Simulation summary

* Hg2Cu4Ge2Te3S5 (space group Pm): WC (remark: doubtful: it includes the strain energy of another functional's geometry) formation energy referenced to the Pmn21 phases of Cu2HgGeS4 and Cu2HgGeTe4 38.96 meV per atom
* Hg2Cu4Ge2Te7S (space group P1): DFT-PBEsol formation energy referenced to the Pmn21 phases of Cu2HgGeS4 and Cu2HgGeTe4 10.77 meV per atom